With r²SCAN+rVV10, we obtain for RbPbPS4 in Pnma a S 3p electron count per atom (filled states) of 4.7 and an occupied S 3p band center relative to the valence band maximum of -1.98 eV.
With r²SCAN+rVV10, we obtain for TcICl3 in Cc a Tc 4d electron count per atom (filled states) of 5.3, an occupied Tc 4d band center relative to the valence band maximum of -3.07 eV, an I 5p electron count per atom (filled states) of 5.1, an occupied I 5p band center relative to the valence band maximum of -1.41 eV, a Cl 3p electron count per atom (filled states) of 5.3 and an occupied Cl 3p band center relative to the valence band maximum of -3.26 eV.